Calculated properties

Formula & System & Theory & Remark & NQCC C_Q for ¹⁷O [MHz] \\
\hline
amorphous InGaZnO4 of low density (5.53 g/cm³) & O atom (bonded to 3 In and 1 Ga; 3.03 Å from the defect) at an O vacancy (charge 0; the missing O was bonded to 4 In; nearest metals In at 2.0 Å, In at 2.1 Å, In at 2.5 Å, In at 2.5 Å and Ga at 3.5 Å) & HSE06 on r²SCAN geometries & such values missed their lab check; a learned potential made the glass & -2.72 \\